First-principles data

DFT (r2SCAN) predicts that the (11-1) surface of Ti5VC3 in C2/m has a γ_surf of 2.9 J/m2.
DFT (r2SCAN) gives a (130) slab of ZrGeSi in Cmcm a γ_surf of 1.4 J/m2.
DFT (r2SCAN) gives a (110) slab of antiperovskite Ca3GeN a γ_surf of 0.9 J/m2.
DFT (r2SCAN) gives a (0001) slab of Mg3Ag2 in R-3m a γ_surf of 0.9 J/m2.
DFT (r2SCAN) predicts that a (0001) slab of BaAg2SnS4 in P3121 has a γ_surf of 0.4 J/m2.
DFT (r2SCAN) gives a (010) slab of U2Ru5In in Pbam a γ_surf of 1.8 J/m2.
DFT (r2SCAN) predicts that the (001) surface of MgRhSi in Pnma has a γ_surf of 1.4 J/m2.
DFT (r2SCAN) gives the (010) surface of Ti3CuO in Cmcm a γ_surf of 2.0 J/m2.
DFT (r2SCAN) gives a (041) slab of Sc3Co in Cmcm (NM calculation) a γ_surf of 1.2 J/m2.
DFT (r2SCAN) predicts that the (11-2) surface of La2MgGeO6 in P21/c has a γ_surf of 1.3 J/m2.
DFT (r2SCAN) gives a (1-12) slab of La7HoAg8O16 in P-1 a γ_surf of 0.6 J/m2.
DFT (r2SCAN) predicts that a (201) slab of TiMo7 in P4/mmm has a γ_surf of 3.2 J/m2.
DFT (r2SCAN) predicts that the (411) surface of Ba3Bi4O12 in Im-3m has a γ_surf of 0.8 J/m2.
DFT (r2SCAN) gives a (101) slab of CuAlSeS in I212121 a γ_surf of 0.5 J/m2.
DFT (r2SCAN) predicts that a (110) slab of Sr4ZrN4 in P-1 has a γ_surf of 0.9 J/m2.
DFT (r2SCAN) predicts that a (100) slab of ZnSc2O4 spinel has a γ_surf of 1.2 J/m2.
DFT (r2SCAN) gives a (211) slab of Nb4V2Si5 in Ibam a γ_surf of 2.4 J/m2.
DFT (r2SCAN) predicts that a (20-21) slab of ordered Li2Mg0.5Hg0.5 in P-3m1 has a γ_surf of 0.6 J/m2.
r2SCAN+rVV10 predicts that a (10-1) slab of Y5HfN6 in C2/m has a γ_surf of 1.4 J/m2.
DFT (r2SCAN) predicts that a (121) slab of PdSe in P42/m has a γ_surf of 0.7 J/m2.
r2SCAN+rVV10 predicts that a (131) slab of CaAg2Bi2 in Cmcm (remark: perhaps lowered by a distortion) has a γ_surf of 0.7 J/m2.
DFT (r2SCAN) predicts that a (11-23) slab of Ta4Cu3 in P6/mmm has a γ_surf of 2.6 J/m2.
r2SCAN+rVV10 predicts that a (103) slab of MgGeP2 in I-42d has a γ_surf of 1.0 J/m2.
DFT (r2SCAN) predicts that the (01-12) surface of Ba2Mg7 in R-3m has a γ_surf of 0.6 J/m2.
DFT (r2SCAN) predicts that a (10-14) slab of Y2MgO in R-3m has a γ_surf of 0.9 J/m2.
r2SCAN+rVV10 predicts that a (101) slab of Sr4As2O in I4/mmm has a γ_surf of 0.8 J/m2.
r2SCAN+rVV10 predicts that the (110) surface of MgSn2B2O8 in P-1 has a γ_surf of 0.6 J/m2.
DFT (r2SCAN) predicts that a (10-11) slab of Ti6ZnGa in P-6m2 has a γ_surf of 1.6 J/m2.
DFT (r2SCAN) predicts that a (115) slab of Pt7Ag3 in Amm2 has a γ_surf of 1.4 J/m2.
r2SCAN+U gives the (110) surface of NaMnGe2O6 in C2/c a γ_surf of 0.7 J/m2.
DFT (r2SCAN) gives a (101) slab of Ir3Zn in Imm2 a γ_surf of 2.2 J/m2.
DFT (r2SCAN) predicts that a (01-1) slab of Hf7SnO16 in P1 has a γ_surf of 1.4 J/m2.